At the HSE level, Zn2GaMg (Pmma) (+1% uniaxial strain along [001]) shows an electronic density of states near the Fermi level (within about 0.2 eV) of 0.276 states/eV per atom, an E_strained − E_unstrained of 0.531 meV/atom and a σ (uniaxial, tension positive) of 1.053 GPa.